Calculations on substitutional F on the O site (F_O) in MoO₃ [P6₃/m] (6h position, fractional coordinates 0.01, 0.28, 0.25) with HSE06 (remark: further charges may be stable) yield a (+1/0) charge transition level above the VBM of 2.68 eV and a (+1/0) charge transition level below the CBM of 1.64 eV.
With HSE06, we obtain for a native Sb interstitial (Sbᵢ) in CaCuSb [P6₃/mmc] (remark: further charges may be stable) a (0/-1) charge transition level above the VBM of 0.00 eV and a (0/-1) charge transition level below the CBM of 0.29 eV.
With r2SCAN with HSE06 band edges, we obtain for a Cu vacancy (V_Cu) in Cu₂CdGeTe₂S₂ [C2] a (0/-1) charge transition level above the VBM of 0.04 eV and a (0/-1) charge transition level below the CBM of 1.01 eV.
With HSE06, we obtain for substitutional Zn on the In site (Zn_In) in epsilon-In₂S₃ a (+3/-1) charge transition level above the VBM of 0.75 eV and a (+3/-1) charge transition level below the CBM of 0.65 eV.